DFT results

MgAg₂SnTe₄ (I-4); HISS+SOC; computed smallest direct gap 1.262 eV
Cu₂MgTiS₂Se₂ (Fmm2); HSE06; computed smallest direct gap 1.814 eV